| compound | space group | theory | computed direct gap E_g,dir [eV] |
|---|---|---|---|
| Al2 Bi2 S3 Te3 | Pm, No. 6 | DFT-LDA | 0.611 |